Simulation summary

Within PBE0, KCaF3 [R3c] is found to have a calculated least direct gap of 9.49 eV, a density of 2.65 g/cm³ and an energy above competing phases of 5 meV/atom. Experiment gives KCaF3 (Pnma) a band gap of 10.86 eV and a density of 2.67 g/cm³ (single crystal, laser host, lightly Yb-doped).